Computed values

According to PBEsol, zinc-blende AlP (F-43m) has a computed minimum vertical band gap of 3.152 eV. As measured, it has a smallest direct gap of 3.6 eV (298 K, at zone centre).
At the LDA level, zinc-blende BeSe (F-43m) (P = 10 GPa) shows a computed minimum vertical band gap of 4.858 eV. Experimentally, BeSe (zincblende, F-43m) at ambient pressure has a smallest direct gap of 5.5 eV (direct gap at zone centre).